Within r2SCAN+rVV10, NaCl-type GaN with Fe substituting 4.17% of the cations (cell and ions relaxed to zero stress, single Ga46Fe2N48 SQS cell) is found to have a Ga effective coordination number of 6.0, an average first-shell bond length of Ga of 2.105 Å, a Fe effective coordination number of 6.0, an average first-shell bond length of Fe of 2.133 Å, a N effective coordination number of 6.0 and an average first-shell bond length of N of 2.106 Å.
Within r2SCAN+rVV10, Lu-substituted GaN in the layered hexagonal phase, kept flat, with Lu at 33.3% cation-site occupancy (Ga32Lu16N48 SQS supercell, one configuration, coherent with wurtzite (0001) at +2% biaxial strain) is found to have a Ga effective coordination number of 3.3, an average first-shell bond length of Ga of 1.927 Å, a Lu effective coordination number of 4.4, an average first-shell bond length of Lu of 2.177 Å, a N effective coordination number of 3.3 and an average first-shell bond length of N of 1.984 Å.
Li/Zr co-substituted GaN in the layered hexagonal phase, kept flat, with cation-site fractions of 8.33% and 16.7%, respectively (cell and ions relaxed to zero stress, single Ga36Zr8Li4N48 SQS cell) was studied in r2SCAN+rVV10, where its Ga effective coordination number equals 3.8, its average first-shell bond length of Ga equals 1.969 Å, its Zr effective coordination number equals 4.5, its average first-shell bond length of Zr equals 2.103 Å, its Li effective coordination number equals 4.2 and its average first-shell bond length of Li equals 2.112 Å.
Within r2SCAN+rVV10, In-substituted GaN in the layered hexagonal phase, kept flat, with In at 8.33% cation-site occupancy (Ga44In4N48 SQS supercell, one configuration, coherent with wurtzite (0001) at +1% biaxial strain) is found to have a Ga effective coordination number of 3.1, an average first-shell bond length of Ga of 1.862 Å, an In effective coordination number of 3.7, an average first-shell bond length of In of 2.080 Å, a N effective coordination number of 3.0 and an average first-shell bond length of N of 1.870 Å.